Crystal	System	Method	Remark	Nuclear quadrupole coupling constant C_Q of ¹⁷O [MHz]
amorphous InGaZnO4 with a low mass density of 4.75 g cm⁻³	O atom (bonded to 1 In, 1 Ga and 1 Zn; to 3 In and 1 Zn without the defect; 3.37 Å from the defect) at interstitial H (charge -1; as a hydroxyl; nearest metals Zn at 2.3 Å, In at 2.6 Å, In at 2.7 Å, In at 2.8 Å and Ga at 2.9 Å)	HSE06 on r²SCAN geometries	such values missed their lab check; a learned potential made the glass; metals trap two of the electrons, and in HSE06 such forms are almost never as stable as charge +1; includes a lasting rearrangement of the glass	-5.36